Calculated properties

HSE06 + spin-orbit coupling run on ZnCdSe (Zn fraction 0.5)/ZnMgSe (Zn fraction 0.25) heterostructure (substrate: Zn0.625Cd0.375Se(001)) finished: electron barrier from the first layer into the second = 0.739 eV, hole barrier from the first layer into the second = 0.652 eV, theoretical first layer's gap = 1.74 eV, theoretical second layer's gap = 3.14 eV
HSE06 + spin-orbit coupling run on SiGe (Ge fraction 0.90625)/SiSn (Sn fraction 0.125) heterostructure (substrate: Si0.375Ge0.625(001)) finished: electron barrier from the first layer into the second = -0.434 eV, hole barrier from the first layer into the second = 0.462 eV, theoretical first layer's gap = 0.802 eV, theoretical second layer's gap = 0.830 eV
HSE06 + spin-orbit coupling run on SiGe (Ge fraction 0.21875)/Ge heterostructure (substrate: Si0.5Ge0.5(001)) finished: electron barrier from the first layer into the second = 0.496 eV, hole barrier from the first layer into the second = -0.685 eV, theoretical first layer's gap = 0.870 eV, theoretical second layer's gap = 0.681 eV
HSE06 + spin-orbit coupling run on In0.125Al0.3125Ga0.5625As/ZnCdSe (Zn fraction 0.75) heterostructure (substrate: Ge(110)) (remark: this method failed a lab check: barrier for electrons) finished: electron barrier from the first layer into the second = -0.363 eV
HSE06 + spin-orbit coupling run on Al0.125Ga0.875As0.625Sb0.375/In0.5625Ga0.4375As0.8125Sb0.1875 on InP(001) finished: electron barrier from the first layer into the second = -0.443 eV, hole barrier from the first layer into the second = 0.0421 eV, theoretical first layer's gap = 0.809 eV, theoretical second layer's gap = 0.407 eV
HSE06 + spin-orbit coupling run on InGaAs (In fraction 0.3125)/In0.0625Al0.625Ga0.3125As0.8125Sb0.1875 heterostructure (substrate: In0.25Al0.75As(001)) finished: electron barrier from the first layer into the second = 0.776 eV, hole barrier from the first layer into the second = 0.110 eV, theoretical first layer's gap = 0.801 eV, theoretical second layer's gap = 1.69 eV
a dielectric-dependent hybrid + spin-orbit coupling run on BiGaO3/NaSbO3 heterostructure (substrate: SrTiO3(001)) (remark: this method failed a lab check: barrier for electrons) finished: electron barrier from the first layer into the second = -1.57 eV
a dielectric-dependent hybrid + spin-orbit coupling run on β-Ga2O3/β-Al0.75In0.25GaO3 heterostructure (substrate: β-Al0.25Ga1.75O3(−201)) finished: electron barrier from the first layer into the second = 0.518 eV, theoretical first layer's gap = 5.12 eV, theoretical second layer's gap = 5.57 eV
HSE06 + spin-orbit coupling run on In0.875Ga0.125As/GaAs0.6875Sb0.3125 on In0.375Al0.625As(001) finished: electron barrier from the first layer into the second = 0.531 eV, hole barrier from the first layer into the second = -0.148 eV, theoretical first layer's gap = 0.376 eV, theoretical second layer's gap = 0.758 eV
HSE06 + spin-orbit coupling run on HgZnTe (Hg fraction 0.3125)/MgSSe (Se fraction 0.4375) heterostructure (substrate: Zn0.25Cd0.75Se(001)) finished: electron barrier from the first layer into the second = 0.555 eV, hole barrier from the first layer into the second = 2.04 eV, theoretical first layer's gap = 1.11 eV, theoretical second layer's gap = 3.70 eV
HSE06 + spin-orbit coupling run on InGaAs (In fraction 0.375)/InAlP (In fraction 0.9375) heterostructure (substrate: In0.375Ga0.625As(001)) finished: electron barrier from the first layer into the second = 0.347 eV, hole barrier from the first layer into the second = 0.449 eV, theoretical first layer's gap = 0.743 eV, theoretical second layer's gap = 1.54 eV
HSE06 + spin-orbit coupling run on InGaAs (In fraction 0.5)/InAsP (P fraction 0.4375) heterostructure (substrate: InP(001)) finished: electron barrier from the first layer into the second = 0.0284 eV, hole barrier from the first layer into the second = 0.0865 eV, theoretical first layer's gap = 0.652 eV, theoretical second layer's gap = 0.767 eV
HSE06 + spin-orbit coupling run on InAs/In0.625Al0.375As0.875Sb0.125 heterostructure (substrate: In0.75Al0.25As(001)) finished: electron barrier from the first layer into the second = 0.470 eV, hole barrier from the first layer into the second = 0.0899 eV, theoretical first layer's gap = 0.316 eV, theoretical second layer's gap = 0.875 eV
HSE06 + spin-orbit coupling run on Si/SiGe (Ge fraction 0.53125) heterostructure (substrate: Si0.9375Ge0.0625(001)) finished: electron barrier from the first layer into the second = 0.228 eV, hole barrier from the first layer into the second = -0.523 eV, theoretical first layer's gap = 1.08 eV, theoretical second layer's gap = 0.787 eV
HSE06 + spin-orbit coupling run on InGaSb (In fraction 0.25)/Al0.75Ga0.25As0.0625Sb0.9375 heterostructure (substrate: GaSb(001)) finished: electron barrier from the first layer into the second = 0.568 eV, hole barrier from the first layer into the second = 0.444 eV, theoretical first layer's gap = 0.400 eV, theoretical second layer's gap = 1.41 eV
HSE06 + spin-orbit coupling run on Si0.1875Ge0.8125/Si0.3125Ge0.6875 on Si0.5Ge0.5(001) finished: electron barrier from the first layer into the second = -0.0512 eV, hole barrier from the first layer into the second = 0.130 eV, theoretical first layer's gap = 0.812 eV, theoretical second layer's gap = 0.892 eV